monoclinic ZrCs4Te3Se (P2_1/m) / HSE / calculated least direct gap 3.09 eV
cubic AgTlCs2Cl6 / r²SCAN+rVV10 / energy of formation -1.55 eV/atom
GdCo4B4 (P42/n) / r²SCAN / net moment 0.00 μB/atom
rhombohedral Pb4Pt3Cs (R-3m) / r²SCAN / density 9.92 g/cm³ / energy above competing phases 41 meV/atom / cohesive energy 3.92 eV/atom / states at Fermi level 0.39 per eV per atom